DFT results

With r2SCAN-D4//ωB97X-D3(BJ), we obtain for the reaction GeH(NH2)2(g) + e⁻ → GeH(NH2)(g) + NH2⁻(g) (remark: not checked against measurements) a thermochemical threshold Eth(0 K) of 1.36 eV.